Computed values

Crystal; Space group; System; Theory; Room-temperature resistivity [μΩ-cm]
CaMgSi₂Al; No. 119; cell parameters taken from CaMgGa₂Al; PBEsol; 25.9